Computed values

Formula & Symmetry & Method & Remark & Result \\
\hline
CsPO3 & Pnma & HSE06 hybrid DFT & - & calculated minimum direct band gap 6.70 eV; calculated band gap in the presence of spin-orbit coupling 6.65 eV \\
barium titanium sulfide (Ba2TiS4) & P21/m & HSE06 hybrid DFT & - & calculated minimum direct band gap 3.32 eV; calculated band gap in the presence of spin-orbit coupling 3.30 eV \\
cesium scandium plutonium bromide (CsScPuBr6) & C2 & HSE06 hybrid DFT & - & calculated minimum direct band gap 0.90 eV \\
rubidium chromium titanium selenide (RbCr4TiSe8) & C2/m & HSE06 hybrid DFT & - & calculated minimum direct band gap 0.84 eV \\
strontium zinc platinum oxide (Sr2ZnPtO6) & C2/m & HSE06 hybrid DFT & - & calculated minimum direct band gap 0.68 eV \\
NaAgFeBr5 & C2/c & r2SCAN+U+rVV10 & - & calculated minimum direct band gap 0.80 eV \\
C12H20N4O12P4 & P-1 & HSE06 hybrid DFT & - & calculated minimum direct band gap 5.06 eV; calculated band gap in the presence of spin-orbit coupling 4.93 eV \\
Ca3BeON2 & P4/mmm & r2SCAN meta-GGA & - & calculated minimum direct band gap 1.81 eV \\
La3Sb5O12 & I-43m & HSE06 hybrid DFT & - & calculated minimum direct band gap 4.31 eV; calculated band gap in the presence of spin-orbit coupling 4.30 eV; calculated minimum direct band gap with spin-orbit coupling 4.30 eV \\
MgH2P2O7 & C2/c & r2SCAN meta-GGA & - & calculated minimum direct band gap 6.78 eV \\
KPdInCl6 & P312 & HSE06 hybrid DFT & - & calculated minimum direct band gap 2.78 eV \\
dittmarite-type NH4CoPO4·H2O & - & HSE06 hybrid DFT & - & calculated minimum direct band gap 4.64 eV \\
C18H38N4O8 & P-1 & HSE06 hybrid DFT & - & calculated minimum direct band gap 6.77 eV; calculated band gap in the presence of spin-orbit coupling 6.70 eV \\
O26S4Te4Y4 & P-1 & HSE06 hybrid DFT & - & calculated minimum direct band gap 5.13 eV; calculated band gap in the presence of spin-orbit coupling 5.10 eV; calculated minimum direct band gap with spin-orbit coupling 5.10 eV \\
O22Si4Sr4Ti5 & C2/m & HSE06 hybrid DFT & - & calculated minimum direct band gap 3.58 eV; calculated band gap in the presence of spin-orbit coupling 3.58 eV \\
C22H26O4 & P-1 & r2SCAN+rVV10 & - & calculated minimum direct band gap 2.84 eV \\
lanthanum copper oxide (La3CuO6) & P2/m & HSE06 hybrid DFT & - & calculated minimum direct band gap 2.61 eV; calculated band gap in the presence of spin-orbit coupling 2.34 eV \\
Br3Cl6I2Sb & C2/m & r2SCAN+rVV10 & - & calculated minimum direct band gap 1.83 eV; calculated band gap in the presence of spin-orbit coupling 1.64 eV \\
C14H6Ag2N2NiO10 & P-1 & HSE06 hybrid DFT & - & calculated minimum direct band gap 3.49 eV \\
Bi3Br4NdO4 & Amm2 & HSE06 hybrid DFT & 4f levels left out & calculated minimum direct band gap 3.29 eV \\
barium strontium silicide (BaSrSi) & Pnma & HSE06 hybrid DFT & - & calculated minimum direct band gap 0.34 eV; calculated band gap in the presence of spin-orbit coupling 0.35 eV; calculated minimum direct band gap with spin-orbit coupling 0.35 eV \\
yttrium indium oxide (Y3In5O12) & Ia-3d & r2SCAN meta-GGA & - & calculated minimum direct band gap 2.50 eV \\
silver bismuth scandium sulfide (Ag2BiScS4) & P2/m & HSE06 hybrid DFT & - & calculated minimum direct band gap 2.23 eV; calculated band gap in the presence of spin-orbit coupling 1.15 eV; calculated minimum direct band gap with spin-orbit coupling 1.79 eV \\
barium strontium zinc phosphide (Ba2SrZn2P4) & C2/m & r2SCAN+rVV10 & - & calculated minimum direct band gap 0.13 eV \\
Cl6FK3Mg2 & I4/mmm & HSE06 hybrid DFT & - & calculated minimum direct band gap 6.72 eV; calculated band gap in the presence of spin-orbit coupling 6.52 eV \\
GeO4Rb2Tl2 & P21/m & HSE06 hybrid DFT & - & calculated minimum direct band gap 2.47 eV; calculated band gap in the presence of spin-orbit coupling 2.38 eV; calculated minimum direct band gap with spin-orbit coupling 2.41 eV \\
Ag2MgF8 & P21/c & r2SCAN meta-GGA & - & calculated minimum direct band gap 1.61 eV \\
C5H6NO3P & Pna21 & r2SCAN+rVV10 & - & calculated minimum direct band gap 3.54 eV \\
sodium manganese plutonium bromide (NaMnPuBr6) & P-31c & HSE06 hybrid DFT & - & calculated minimum direct band gap 3.40 eV \\
thallium barium iridium oxide (TlBa3IrO6) & R-3c & HSE06 hybrid DFT & - & calculated minimum direct band gap 1.31 eV; calculated band gap in the presence of spin-orbit coupling 1.17 eV; calculated minimum direct band gap with spin-orbit coupling 1.22 eV \\
Cu2GaCl6 & P-1 & HSE06 hybrid DFT & - & calculated minimum direct band gap 1.38 eV \\
K3Tl3PbBr8 & R-3m & HSE06 hybrid DFT & - & calculated minimum direct band gap 4.34 eV; calculated band gap in the presence of spin-orbit coupling 3.73 eV; calculated minimum direct band gap with spin-orbit coupling 3.93 eV \\